Within r2SCAN, hexagonal LaSi10 [P6_3/mmc] is found to have a colour CIELAB (L*) of 86, a colour CIELAB (a*) of -1, a colour CIELAB (b*) of 2 and a colour CIELAB (C*) of 2.
Within r2SCAN, cubic ZrAuAl [F-43m] is found to have an elastic constant (C11) of 193 GPa, an elastic constant (C12) of 94.7 GPa and an elastic constant (C44) of 68.6 GPa.